SiHI* → SiH* + I* on Co/Si-terminated CoSi₂(110)
functional: rev-vdW-DF2
length of the breaking Si-I bond in the transition state: 3.26 Å
imaginary frequency of the transition state (magnitude, rigid slab): 35 cm⁻¹
net Bader charge of the adsorbate at the transition state: -0.23 e
ZPE difference between transition state and initial state: -0.02 eV

a shorted capacitor of polar (Pca21) Hf0.5Zr0.5O2 (111) between Ir(111) electrodes, 6 cation planes thick, ordered alloy, fcc Ir strained to fit the film, abrupt single-domain model, polarization counted from cubic fluorite, with 1/2 O added for each outermost cation at its top interface, polarized away from the top interface, at the interface that the polarization points away from
functional: r2SCAN+rVV10
remark: not checked against measurements
interfacial O–Ir contact density (O in the film, Ir in the electrode): 17.7 per nm²
shortest O(film)–Ir(electrode) distance: 2.01 Å
mean interfacial bond length between film O and electrode Ir: 2.08 Å
interfacial Hf–Ir contact density (Hf in the film, Ir in the electrode): 4.4 per nm²
shortest Hf(film)–Ir(electrode) distance: 3.43 Å
mean interfacial bond length between film Hf and electrode Ir: 3.53 Å

2.9 HF/nm² adsorbed on fluorinated α-Al₂O₃(0001) with an initial bridging-F coverage of 15.3 nm⁻², 1.37 nm² cell
functional: r2SCAN+rVV10
remark: a rebuilt layer, which a real surface needn't reach; from a provisional projection
⟨ICOHP⟩ of intact O–Al back bonds, before modification, surface O sites taking up 1 added H: -4.61 eV
final-state average ICOHP of the unbroken back bonds to Al of surface O atoms having 1 added H neighbors: -4.18 eV

shorted metal-ferroelectric-metal structure of Pca2_1 ZrO₂(111) with Ru(0001) as top and bottom electrodes, 6 cation planes thick, hcp Ru strained to fit the film, abrupt single-domain model, polarization counted from cubic fluorite, with 1/2 O added and 1/2 H added for each outermost cation at its top interface, polarized toward the top interface
functional: RPBE on r2SCAN+rVV10 geometries
remark: not checked against measurements
normal component of the electric field within the film (negative if directed against the polarisation): 3.7 MV/cm

Ni at the interface of a Σ13 (320)[001] symmetric tilt bicrystal of fcc Cu, 1.45 solute atoms per nm²
functional: DFT-PBEsol
remark: the same calculation in r2SCAN missed its lab check; the solute's site lies off the boundary plane
impurity segregation energy at its preferred segregation site, relative to its preferred site in bulk copper (negative if bound): 0.00 eV

pristine MgO (100) facet, B atom (in B2H6; bonded to 4 H) of reacted B2H6 (rearranged), coverage 0.71 per nm²
functional: HSE06 ΔSCF on r2SCAN+rVV10 geometries
remark: its lab check passed, but had no case like this; other products may be lower
EB(B 1s) (adsorbate-free surface E_vac = 0, calibrated to one experimental line): 192.91 eV

H-terminated 4H-SiC(0001) with one H per surface Si, reaction Si-H* + WF6 → Si-WF5* + HF (ligand exchange on a hydrogen-ended surface), 0.98 nm² cell
functional: HSE06-D3(BJ)//r2SCAN+rVV10 with a ωB97M-V cluster correction
remark: not checked against measurements; a lower path may exist; on the hexagonally stacked one of this polytype's two terraces
energy barrier relative to the adsorbed reactants: 3.26 eV
energy of the activated complex with the isolated reactants taken as zero: 2.96 eV
backward activation energy from the adsorbed product complex: 0.74 eV
overall barrier height including desorption, max(Ej − Ei) over all states i and later states j: 3.26 eV

bare monoclinic ZrO2(-111), Si atom (in SiH3; bonded to 3 H, and to O of the surface) of reacted SiH3Cl (split into SiH3 (on O) and Cl (on Zr)), coverage 0.75 per nm²
functional: r2SCAN on r2SCAN+rVV10 geometries
remark: other products may be lower
Bader effective charge of silicon in the ground state: 2.78 e
q_Bader(Si) with the core hole (hole charge included): 2.19 e
change in adsorbate Bader electron population from the ground state to the core-hole state (overestimates electron transfer): 0.32